Simulation summary

Within WC, a neutral Ge vacancy (site 2 of 2) in a sheet of GeAs2 (48-atom cell) is found to have an EA of 5.03 eV.